Calculated properties

Within TASK on r2SCAN geometries, InGaZnO4 (R3m) with Ce on 11.1% of the In sites (1.4×10²¹ cm⁻³) (crystal with Ga and Zn in separate layers, periodic array of neutral dopants, at the undoped r2SCAN lattice, no spin-orbit coupling) (remark: not checked against measurements; dopant states pin the Fermi level, so the carrier count is an estimate) is found to have a mean energy of the second-lowest majority-spin Ce f level in the conduction band (above the valence band edge) of 4.63 eV, a bottom of the second-lowest majority-spin Ce f level in the conduction band (above the valence band edge) of 4.49 eV, a top of the second-lowest majority-spin Ce f level in the conduction band (above the valence band edge) of 4.80 eV, a filling of the second-lowest majority-spin Ce f level in the conduction band of 0.0 % and a share on Ce of the second-lowest majority-spin Ce f level in the conduction band of 92 %.